Zr2Pd2LiAg [Amm2] by RPA@r2SCAN (remark: doubtful: the cell and its end members may not have kept one structure) -> E$_{mix}$ (ref. ZrPdAg and ZrPdLi, both I4mm) -14.10 meV per atom